With PBE+D3(BJ), we obtain for monoclinic ordered Sn0.5Ge0.5F4 (#12) (+1% [010] uniaxial strain) a longest distance from Sn to its first shell of neighbours of 2.084 Å and a mean transverse strain of -0.049 %.

With LAK, we obtain for hexagonal C2 Hf1 Si1 (#186) a calculated smallest direct gap of 1.626 eV.

With r2SCAN, we obtain for tetragonal Be2 Ge1 Li1 Si1 (#129) (-1.5% biaxial strain parallel to (001), zero out-of-plane strain) (remark: doubtful) a density of states within about 0.2 eV of the Fermi level of 0.194 states/eV per atom.

With PBE, we obtain for wurtzite LiCl a lowest optical phonon at the zone centre (negative if imaginary) of 74.79 cm⁻¹ and a mean electronic relative permittivity of 2.448. In experiments on LiCl (rocksalt, Fm-3m), the electronic permittivity is 2.7 (long-wavelength electronic).

Calculations on CoSi (Pmmn) with r2SCAN yield a volume of 10.9 Å³/atom.

Calculations on monoclinic ordered YTa0.5Nb0.5O4 (#5) with PBE yield a hole mass (harmonic mean over directions) of 1.859 m_e.

Calculations on a nanosheet of Ge1 In1 Sb1 Te4 with HSE06 (remark: doubtful) yield an electron affinity of 4.84 eV.

Calculations on rhombohedral Bi3 Sb5 (#160) ((0001) biaxial strain, ε = +1.5%) with MACE-MPA-0+D3(BJ) (machine-learned potential) yield an energy relative to the unstrained cell of 2.068 meV/atom and a mean in-plane stress, positive in tension of 0.687 GPa.